DFT-r2SCAN gives an O atom (bonded to 1 In and 2 Ga; to 1 In, 2 Ga and 1 Zn without the defect; 3.65 Å from the defect) at an O vacancy (charge +2; the missing O was bonded to 1 In and 3 Zn; nearest metals Zn at 2.2 Å, In at 2.2 Å, Zn at 2.4 Å, Zn at 2.5 Å and Zn at 3.3 Å) in amorphous-phase InGaZnO₄ (remark: such values missed their lab check; a learned potential made the glass) a quadrupole coupling C_Q of ¹⁷O of 4.86 MHz and a field-gradient asymmetry η of 0.47.